DFT results

## amorphous InGaZnO4 (cooled at 270 K/ps), O atom (neighbours Zn at 1.93 Å (which has 4 O), Zn at 1.97 Å (5 O), Zn at 2.03 Å (4 O), Zn at 2.03 Å (5 O)), defect-free, quenched sample 3, rearranged to a lower form, 1 eV broadening, energy scale calibrated to ZnO's measured peak
r²SCAN with half a core hole results
remark: not checked against measurements; a learned potential made the glass
X-ray absorption cross section at the single peak of the oxygen K edge: 1.87 Mb